1. Mn3Fe (Pmmm): a learned potential minimum ΔE_swap for one atom pair (MLIP energies and geometries, no DFT relaxation) 0.04 eV, E(lowest other ordering) − E(crystal) from an ML potential (ML-relaxed cells without DFT relaxation, smallest cells only unless clearly negative in another) -8 meV atom⁻¹
2. ordered ZrSe1.5S1.5 (Pm): r²SCAN+D4 modulus of rigidity (G) 19 GPa, Young's modulus (Y) 48 GPa
3. B2 TiOs (Pm-3m), (210) surface: r²SCAN vacuum work function 4.08 eV
4. CaAl2Br8 (C2/m): HSE theoretical minimum direct band gap 5.25 eV
5. Dy5Bi4Te (I4/m): r²SCAN volume per atom 30.8 Å^3/atom
6. Mg2GaPN4 (Pmn21): r²SCAN D_calc 3.88 g cm⁻³, signed distance to the hull of all other phases (positive above) 34 meV atom⁻¹, atomisation energy per atom 4.57 eV/atom
7. NaGeP (P63mc): HSE theoretical band gap 1.10 eV
8. Ba5Ti2N6 (P-1): r²SCAN formation energy per atom -1.23 eV/atom
9. ZrCu2Zn (210) (Fm-3m): r²SCAN E_surf 2.00 J/m^2
10. NaDyO2 (C2/c): r²SCAN compression modulus 104 GPa
11. Ca3HgTi8F40 (011) (Cm): r²SCAN E_surf 0.25 J/m^2
12. La7Ti8VSb8O48 (P312): r²SCANh D_calc 5.57 g cm⁻³, signed distance to the hull of all other phases (positive above) 48 meV atom⁻¹
13. Mg4Ag3Al (110) (Im-3m): r²SCAN E_surf 0.85 J/m^2
14. YNiHg (Cmcm): r²SCAN modulus of rigidity (G) 32 GPa, Young's modulus (Y) 84 GPa
15. Fe4AlSi3 (P4/mmm), interstitial Be: r²SCAN binding energy of an extra beryllium atom to the host lattice -4.55 eV, volume occupied by a single inserted Be atom 12.6 Å3, change in total cell magnetisation on addition of one beryllium atom 0.00 Bohr magnetons
16. Pd5B (P21/c), (010) surface: learned potential, on a structure that it relaxed and DFT didn't E_ads(H) from an ML potential on its own relaxed geometry without DFT relaxation -0.43 eV
17. CuIn2AsS2 (I-4m2), Cu self-interstitial (Cu_i): a hydrogen-like model (on r²SCAN's band mass) (remark: a hydrogen-like estimate) donor ionization energy ΔE_D from the conduction band edge 0.01 eV, depth ΔE of the deepest defect level from the closer of E_c and E_v 0.01 eV
18. MgGa2GeN4 (Pmn21): r²SCAN+rVV10 modulus of rigidity (G) 101 GPa, Young's modulus (Y) 257 GPa
19. Mn4Fe3Ga2 (P-1): r²SCAN modulus of rigidity (G) 44 GPa, Young's modulus (Y) 116 GPa
20. CrTe7S7O29(SO3) (P1): r²SCAN (remark: the magnetic order is undecided) net magnetization 0.04 μB/atom
21. MnH2P2O7 (C2/c): r²SCAN+U volume per atom 10.8 Å^3/atom
22. TiWRe2 (Fm-3m): r²SCAN D_calc 16.58 g cm⁻³, signed distance to the hull of all other phases (positive above) -70 meV atom⁻¹, atomisation energy per atom 7.33 eV/atom, density of states at the Fermi level 0.27 per eV per atom
23. InWO4 (P-1): r²SCAN modulus of rigidity (G) 17 GPa, Young's modulus (Y) 43 GPa
24. ZrNbO4F (Cc): HSE theoretical band gap 4.75 eV
25. NbMo (Cmmm): RPA on RPBE's orbitals, for r²SCAN's lowest face E_surf (RPA) 2.95 J/m^2
26. Ce2Co12P7 (0001) (P-6): r²SCAN E_surf 1.89 J/m^2
27. ordered MgTe0.25Se0.5S0.25 (Pmn21): r²SCAN theoretical band gap 3.36 eV
28. ScHf5N4 (C2/m): DFT-LDA compression modulus 211 GPa
29. Zr4BN2 (C2/m): r²SCAN+rVV10 area-averaged γ of the equilibrium crystal shape (ECS) 2.05 J/m^2, dominant facet family's share of the equilibrium crystal shape (ECS) area 44 %, flatness of the Wulff construction 1.14, elongation of the equilibrium morphology 1.03, Wadell sphericity of the Wulff polyhedron 0.88, formation energy at a particle size of 5 nm -1.124 eV/atom
30. ordered Hg0.25Cd0.75S (P-43m), interstitial Be atom (Be_i): r²SCAN+rVV10, against HSE06's band edges donor ionization energy ΔE_D from the conduction band edge 0.28 eV, depth ΔE of the deepest defect level from the closer of E_c and E_v 0.28 eV
31. delafossite CuAlO2 (R-3m): r²SCAN modulus of rigidity (G) 89 GPa, Young's modulus (Y) 230 GPa
32. GaSiTe (R-3m): r²SCAN+D4 net magnetization 0.00 μB/atom